{"compound": "AlTa3C2 MAX phase", "system": "(0001) plane strained biaxially by +1%", "method": "PET-OMAD-S (machine-learned potential)", "energy difference ΔE with respect to the unstrained lattice [meV atom⁻¹]": 2.534, "half-trace of the in-plane stress tensor (compression negative) [GPa]": 3.004}
{"compound": "Ru7Nb5TaTi", "space_group": "Amm2", "system": "uniaxial [100] strain of +2%", "method": "GGA-PBE", "remark": "doubtful", "energy difference ΔE with respect to the unstrained lattice [meV atom⁻¹]": 5.283}